Computed values

compound & space group & method & remark & direction-averaged hole mass mh (harmonic mean) [m_e] \\
\hline
Lu2C2O7 & C2/m & GGA-PBEsol & doubtful & 1.883 \\